DFT results

Within r²SCAN, a dilute Nb impurity in L10 CuNi (remark: it replaces Cu) is found to have a dissolution energy at saturation of -0.19 eV and a ΔV of 6.1 Å³ per solute atom.